Computed values

compound	symmetry	method	ε′(633 nm)	imaginary part of the dielectric function at 633 nm
Ca2MgIn9	P4/mmm, #123	DFT-r2SCAN	-31	17
Y2MgRh3Ge4	P-4m2	DFT-r2SCAN	-4.3	11
Ag4GeSb3Te8	R-3m, #166	r²SCAN+rVV10	23	49
Pd8Cu2Sn	C2/m, #12	DFT-r2SCAN	-9.2	19
TiPdB	Cmcm, #63	DFT-r2SCAN	4.4	21
Y4Pd3Al	Pmm2, #25	DFT-r2SCAN	-3.8	14
BaMg6Ge2	P4/mmm, #123	DFT-r2SCAN	-10	29
La2Ni2Rh	Immm, #71	DFT-r2SCAN	5.1	25
YZr4N6	Cmcm, #63	DFT-r2SCAN	5.2	0.98
MgNi3Sn2	P6/mmm	DFT-r2SCAN	-3.7	13
CaAlSi	P63/mmc	DFT-r2SCAN	7.3	12
Zn4In	Cmcm, #63	DFT-r2SCAN	-41	27
La2Pt4Ga3Sb	P-4m2, #115	DFT-r2SCAN	-4.5	13
Zr2Ni6Ge	P-3m1, #164	DFT-r2SCAN	-3.8	27
La2AgAl5	Cmcm, #63	DFT-r2SCAN	-4.5	28
CaY2GaN	P4/mmm	DFT-r2SCAN	11	14
SnNbS2	P63/mmc	DFT-r2SCAN	0.88	9.9
Y2CSb	R-3m, #166	DFT-r2SCAN	0.90	11
Ba5Zn5In	P-6m2, #187	DFT-r2SCAN	-5.0	12
LaY2Al	Immm, #71	DFT-r2SCAN	-2.5	22
Pd2ZnIn2	P-3m1, #164	DFT-r2SCAN	-0.50	11
Ti5Ru6Zn	Immm, #71	DFT-r2SCAN	19	31
SrGa2Al	Pnma	DFT-r2SCAN	10	22
CaEu2Cu2O6	C2/c, #15	r²SCAN+U	4.4	0.35